Computed values

Calculations on butanethiol adsorbed on bare Cu(111) (0.88 nm² cell) with r2SCAN+rVV10 yield a shortest distance from the molecule's S to the surface's Cu of 2.34 Å and a net molecular charge in the adsorbed state (Bader partitioning) of 0.05 e.